Within HSE06, Cd$_2$SSe (space group P$\bar{6}$m2, hexagonal) is found to have a calculated minimum direct band gap of 0.668 eV.
In the lab, unstrained SnS (orthorhombic, Pnma) shows a smallest direct gap of 1.3 eV. Within HSE06@PBE, α-SnS (space group Pnma, orthorhombic) ((100) in-plane biaxial strain of +2.4%, no out-of-plane cell relaxation) is found to have a calculated minimum direct band gap of 1.756 eV.
Al2B2N3As (space group P3m1) was studied in PBE+D3(BJ), where its mean density of states in a window of roughly ±0.2 eV centred on E$_F$ equals 0.077 states/eV per atom.
CdB$_2$TiO$_6$ (space group R$\bar{3}$, rhombohedral) was studied in MACE-MPA-0 (machine-learned potential), where its wavenumber of the lowest-lying optical phonon at the Brillouin zone centre (negative if imaginary) equals 133.6 cm^-1.